Calculated properties

We ran r2SCAN molecular dynamics on one impact of a neutral 25 eV F atom on bare Cu(111) slab (θ_i = 0° from the normal, aim point 0.1 Å off the topmost Cu, impact parameter b = 0.10 Å (top Cu) and 1.36 Å (Cu, 2.1 Å deep), T_slab = 0 K) (remark: the pseudopotentials make the closest collision's repulsion too low; one trajectory, not a mean) and found that its total kinetic energy of the atoms remaining at the end of the 611 fs trajectory is 3.13 eV, its net potential energy gained by the end of the 611 fs simulation is 3.66 eV and its heat carried away to the surrounding material via damping during the entire 611 fs simulation is 12.20 eV.
When a F interstitial defect (Fᵢ) in N5 Ta4 (No. 87) (energetically preferred site, F with 6 N and 3 Ta neighbors, HF as the F source, H₂ released) is calculated with r2SCAN+rVV10 on rescaled r2SCAN geometries (remark: not checked against measurements), the solution energy without ZPE correction is 2.69 eV and the solution energy including r2SCAN zero-point energy is 2.65 eV.
When the aqueous oxidation of the Si-H bond of Si(SiH3)F2-H (a cluster model of silicon) by ClO⁻ (3 further explicit waters, etchant at 1 mol/L, multistep oxidation) is calculated with ωB97M-V/SMD//B3LYP-D4 (remark: this method missed its lab check), the complexation free energy at 25 °C (reactant complex minus separated reactants) is 25.7 kJ/mol, the free energy of the adduct intermediate relative to the isolated reactants at 25 °C is -16.6 kJ/mol, the Gibbs energy of the second transition state relative to the separated reactants, H–O forms, Si–H breaks and O–Cl breaks, 25 °C is 40.2 kJ/mol and the relative Gibbs energy of the post-reaction complex (25 °C, separated reactants as zero) is -420.1 kJ/mol.
We ran TASK on r2SCAN geometries on rutile GeO2 (P42/mnm) with F on 3.12% of the O sites (2.2×10²¹ cm⁻³) (periodic array of neutral dopants, at the undoped r2SCAN lattice, no spin-orbit coupling) (remark: not checked against measurements) and found that its number of free electrons per dopant atom is 1.
When Re substituting for Si (Re_Si) in beta-silicon nitride (charge 0, spin 1/2, about Cs symmetry, nucleus: N with 2 Si at 1.70 to 1.72 Å and 1 Re at 1.89 Å, 1.89 Å from the atom with the most spin) is calculated with HSE06, the a_iso(¹⁴N) is -2.48 MHz, the ¹⁴N anisotropic hyperfine constant b (A∥ = a + 2b) is 0.31 MHz, the ¹⁴N nuclear quadrupole coupling constant is 0.77 MHz, the quadrupolar asymmetry parameter η_Q is 0.32, the N↑ − N↓ in the atom's Voronoi cell is 0.001 electrons and the s-projected spin magnetization within the atom's PAW sphere is -0.001 electrons.
We ran r2SCAN on r2SCAN+rVV10 geometries on a surface Hf atom (bonded to 6 O, and to F of the adsorbate; 1.6 Å below the adsorbate-free surface's top heavy atom) beside reacted NF3 (split into F2N (on N) and F (on Hf)) on aminated monoclinic HfO₂(001) (bridging NH₂: 3.8 nm⁻², bridging OH: 3.8 nm⁻²) (coverage 0.95 × 10¹⁴ cm⁻²) (remark: the surface is metastable, as it has a lower form; other products may be lower) and found that its atoms-in-molecules (AIM) charge on Hf in the ground state is 2.66 e and its Q_Bader of Hf (final state, incl. core-hole charge) is 2.81 e.
When Y on Al's site in Mo3Al (Pm-3n) is calculated with RPBE on r2SCAN geometries (remark: not checked against measurements), the heat of solution of yttrium (references: bulk Y and bulk Al) is 3.67 eV.
We ran HISS on Cr substituting for La (Cr_La) in hexagonal lanthana (M_tot = 4 μ_B at q = -1, M_tot = 5 μ_B at q = -2, metastable state at q = -1) (remark: one charge is never the lowest (negative U); the spin is unsure; the host also self-traps holes; such barriers missed their lab check, and real ones can be far lower) and found that its Marcus barrier for hole capture in charge state -2 is 2.40 eV.
When the gas-phase oxidative addition of CH₄ to IrCl(CO)₃ to form IrH(CH₃)Cl(CO)₃ is calculated with transition-state theory with Eckart tunneling on ωB97M-V//ωB97X-D3(BJ) (remark: this method missed its lab check on rates; may be far slower at low pressure), the log10 of the ratio of reaction rate to collision rate at 100 °C in the high-pressure limit is -23.1, the log10 of the ratio of reaction rate to collision rate at 200 °C in the high-pressure limit is -19.0, the log10 of the ratio of reaction rate to collision rate at 300 °C in the high-pressure limit is -16.3 and the log10 of the ratio of reaction rate to collision rate at 400 °C in the high-pressure limit is -14.3.
When the reaction MoO2Br2(g) + 9 SiH2I2(g) → MoSi2(s) + 2 SiI3OH(g) + 4 SiHI3(g) + SiBr2(g) + 6 H2(g) is calculated with RPBE//rev-vdW-DF2 (remark: this method missed its lab check, putting depositions too far uphill), the ΔE_elec of reaction is -1.68 eV, the Δ_rG at 200 °C, p_i = 1 bar for every gas is -2.84 eV, the Δ_rG at 300 °C, p_i = 1 bar for every gas is -3.08 eV and the Δ_rG at 400 °C, p_i = 1 bar for every gas is -3.34 eV.
When the Zr–Zr complex (Zr_Al–Zr_Al) in sapphire (aluminum oxide) (charge +1, spin 1/2, about D3 symmetry, nucleus: O with 2 Al at 1.86 Å and 2 Zr at 2.16 Å, 2.16 Å from the atom with the most spin, mean of 3 alike) is calculated with r2SCAN on HSE06 geometries (remark: in a test radical the isotropic part was over 25% off the all-electron value), the ¹⁷O A_iso is -11.2 MHz and the axial component of the ¹⁷O hyperfine tensor, (A∥ − A_iso)/2 is -5.55 MHz.
We ran RPBE//rev-vdW-DF2 on the reaction Ir(C2H4)2(acac)* → Ir(CH3C(O)CC(CH3)O)(C2H4)2* + H* on Ir(211) precovered with 6.6 CH3 per nm² (1.82 nm² cell, acac: acetylacetonate) (remark: the barrier may be far too high, as the path may not begin at the reactant's lowest pose; DFT didn't follow the whole path; the reactant is unbound in this method, so this means little) and found that its E_a from the adsorbed reactant is 4.15 eV.
We ran r²SCAN on an O atom (bonded to 1 Ga and 2 Zn; 2.84 Å from the defect) at an O vacancy holding one H (charge -1; as H on metal; the missing O was bonded to 1 Ga and 3 Zn; nearest metals Ga at 1.8 Å, Zn at 2.6 Å, Zn at 2.6 Å, Zn at 2.7 Å and Ga at 2.8 Å) in amorphous Ga-Zn-O with Ga:Zn = 1:1 (remark: such values missed their lab check; a learned potential made the glass; metals trap two of the electrons; includes a lasting rearrangement of the glass) and found that its oxygen-17 quadrupolar coupling C_Q is 3.47 MHz and its η_Q is 0.36.
When an O atom (in CH2O2; bonded to C, and to Si of the surface) of reacted HCOOH (inserted into a surface Si-Si bond) on Si(100)-(2×1) slab with one NH₂ at the same end of every dimer in a row and one H at the opposite end (coverage 0.85 × 10¹⁴ cm⁻²) is calculated with PBEsol ΔSCF on r2SCAN+rVV10 geometries (remark: other products may be lower), the E_B(O 1s) (adsorbate-free surface E_vac = 0, calibrated to one experimental line) is 535.98 eV.
We ran r2SCAN+rVV10 on the reaction Si2H5* + H* → SiH2* + SiH4(g) (elimination from an adsorbed fragment; the group's SiH3 leaves with the other site's H, and its Si atom bonds to that site) at the two atoms of one dimer (Ge-Si2H5 and Ge-H) on otherwise hydrogen-covered germanium (001)-(2×1) surface (2.56 nm² supercell) (remark: not checked against measurements; a lower path may exist; a spin crossing wasn't calculated) and found that its activation energy is 2.25 eV and its barrier for the back reaction of the adsorbed products is 1.30 eV.
We ran ωB97M-V/C-PCM//B3LYP-D4 on the wet-etch step in which H₃PO₄ in water breaks the Si-O bond of the SiO₂ cluster model SiF₃-OSi(OH)₃ (6 additional explicit H₂O, etchant at 1 mol L⁻¹, alternative pathway (associative) rather than the lowest found) (remark: this method missed its lab check) and found that its Gibbs energy of activation at 25 °C taken as the largest increase from the reactants or any preceding minimum is 61.8 kJ/mol.
We ran harmonic transition-state theory on optB88-vdW//rev-vdW-DF2 on the reaction MoCp2Cl2* → MoCp2Cl* + Cl* on Mo(110) precovered with 1.7 (Cp) per nm² (1.75 nm² cell) (remark: the same calculation in rev-vdW-DF2 missed its lab check on clean surfaces' barriers; the path may rise further; any barrier to entering the layer is left out; only an estimate, as no saddle converged; may be too fast, as any rise to the separated fragments isn't counted; further bonds break past the saddle) and found that its decadic logarithm of the reactive sticking coefficient at 300 °C in the absence of blocking by the layer is 0.0.
When a Zn atom (bonded to 3 O and 1 H; to 4 O without the defect; 1.89 Å from the defect) at an O vacancy holding one H (charge +1; as H on metal; the missing O was bonded to 1 In, 1 Ga and 2 Zn; nearest metals Ga at 1.8 Å, Zn at 2.2 Å, In at 2.5 Å, Zn at 2.9 Å and Ga at 3.2 Å) in non-crystalline In–Ga–Zn oxide with [In]:[Ga]:[Zn] = 1:1:2 is calculated with r²SCAN (remark: not checked against measurements; a learned potential made the glass; without the cell's charged background, about 0.2 eV higher per unit of positive charge; with the core hole its sign may differ), the initial-state Zn 1s binding energy relative to the average for zinc in the defect-free film is 0.56 eV and the ΔE_B(Zn 1s, initial state) with respect to the same site in the defect-free cell is 0.58 eV.
When an O atom (bonded to 1 Si at 1.68 Å, 2 Hf at 2.18 to 2.26 Å and 1 Ti at 2.34 Å; bonded to the added Si; 2.3 Å into the monoclinic HfO2(010) from the electrode's outer plane) at Si on Hf's site (3.1 Å into the monoclinic HfO2(010) from the electrode's outer plane) in a stack of MIM structure with a monoclinic HfO₂(010) dielectric and TiN(001) electrodes is calculated with PBEsol ΔSCF on r2SCAN geometries (remark: atoms' shifts narrowly missed their lab check; one small model of the interface; the stack has a lower, rebuilt form; includes a wider rearrangement of the stack), the ΔE_B(O 1s) relative to the same atom in the defect-free system is 1.15 eV, the contribution of initial-state effects to the oxygen 1s XPS shift compared with the same atom without the defect is 0.61 eV and the contribution of final-state screening to the oxygen 1s XPS shift compared with the same atom without the defect is 0.54 eV.
We ran RPBE//rev-vdW-DF2 on CH3CCHNCH3 adsorbed on Al/Cu-terminated θ-CuAl2(101) (remark: the same calculation in rev-vdW-DF2 missed its lab check; the surface itself rearranges) and found that its reaction energy to form it from the gases CH₄, NH₃ and H₂ is 5.04 eV.
We ran PBEsol on a 5-atom Zn cluster on TiN(111), with a full layer of NH in the places of the next N (unreacted with the surface) (remark: the same calculation in r2SCAN+rVV10 missed its lab check; an idealized termination) and found that its energy of the heaped or upright form relative to the flat-lying form is -1.00 eV.
We ran binary-encounter-Bethe (BEB) theory on G0W0 levels//ωB97X-D3(BJ) on gaseous GeCl2(OH) (name: dichloro(hydroxo)germanium) (remark: not checked against measurements) and found that its electron-impact ionisation rate coefficient for Maxwellian electrons at kT = 2 eV is 2.2e-16 m³/s, its electron-impact ionisation rate coefficient for Maxwellian electrons at kT = 3 eV is 2.1e-15 m³/s, its electron-impact ionisation rate coefficient for Maxwellian electrons at kT = 5 eV is 1.5e-14 m³/s and its electron-impact ionisation rate coefficient for Maxwellian electrons at kT = 10 eV is 8.1e-14 m³/s.
We ran HSE06 on a Pt interstitial defect (Ptᵢ) in HZO (No. 4) (alloy with ordered site occupancies) (remark: a further charge may be stable; a lower state may be missing; the guest may have taken a host atom's site; this method missed its lab check) and found that its minimum stable charge state is -4 e.
We ran PBEsol + harmonic transition-state theory on rescaled r2SCAN geometries and vibrations on one nitrogen atom introduced into the amorphous W₃₆Si₁₄N₅₀ structure (average over simulation cells, without tunneling correction) (remark: not checked against measurements; an unconverged hop may be higher; one hop may have a higher saddle; leaves out a cell with no converged saddle; exchange with the host's own atoms wasn't searched, and may be easier; for H in metallic glasses such barriers are mostly above the measured ones; a learned potential made the glass; may be off by several orders of magnitude) and found that its diffusion coefficient at 25 °C as log₁₀(D/(m²/s)) is -64.1, its diffusion coefficient at 100 °C as log₁₀(D/(m²/s)) is -52.6 and its diffusion coefficient at 400 °C as log₁₀(D/(m²/s)) is -32.1.